PBEsol run on B5N3As2 (Imm2) finished: formation energy = -0.3 eV atom⁻¹
PBEsol run on ordered Hf0.5Zr0.5N (C2/m) finished: ⟨d_NN⟩ (Zr site, 6-fold coordination) = 2.318 Å